{"compound": "hexagonal Ba2SrCl6", "space_group": "P-62m", "method": "GGA-PBEsol", "direction-averaged hole mass m_h (harmonic mean) [mₑ]": 1.137, "Voigt–Reuss–Hill shear modulus [GPa]": 17.83, "isotropic Young's modulus in the Voigt–Reuss–Hill (VRH) scheme [GPa]": 46.63, "c11 [GPa]": 65.41, "c12 [GPa]": 33.46}
{"compound": "monoclinic Cu2SiS3", "space_group": "Cm", "method": "r²SCAN", "theoretical density [g/cc]": 3.964, "average nearest-neighbor distance ⟨d_NN⟩ [angstrom]": 2.161, "lattice parameter along the a axis [angstrom]": 6.375, "length of lattice vector b [angstrom]": 11.05, "c [angstrom]": 6.350, "angle between the a and c axes of the conventional cell [°]": 109.6, "experiment": "Cu2SiS3 (hexagonal (wurtzite), P63mc): density = 3.81 g/cm³ (experimental, not X-ray)"}